When substitutional gallium on the tin site in Cu$_{4}$ZnSn (space group F-43m) (sublattice concentration 1/4) is calculated with HSE06 (remark: doubtful), the substitutional energy is 0.35 eV.
We ran HSE06 on substitutional tantalum on the molybdenum site (site 3 of 3) in Nb$_{6}$Mo$_{5}$Ge (space group C2/m) (sublattice concentration 1/10) and found that its substitutional energy is 0.33 eV.
When substitutional gallium on the magnesium site in MgLaNO (space group Pca2$_{1}$) (sublattice concentration 1/8) is calculated with r²SCAN, the substitutional energy is 2.18 eV.
When Pd substituting for Ni (11-fold site) in Ni2Sn (space group P63/mmc) (1 in 24) is calculated with PET-OMat-S (machine-learned potential), the substitutional energy is -0.11 eV.